First-principles data

Within DD-PBE0 on HSE06 geometries, a Sr dopant on a Hf site adjacent to a N dopant on an O site in monoclinic HfO2 (charge +2, spin 1/2, on the O site with 3 Hf at a mean 2.08 Å, about C1 symmetry, nucleus: Hf with 7 O at 2.05 to 2.25 Å and 1 N at 2.91 Å, 2.91 Å from the atom with the most spin) (remark: the isotropic part lacks core polarization) is found to have an isotropic hyperfine coupling constant of ¹⁷⁷Hf of 20.9 MHz and a ¹⁷⁷Hf dipolar HFC A_dip (A∥ = A_iso + 2A_dip) of 1.58 MHz.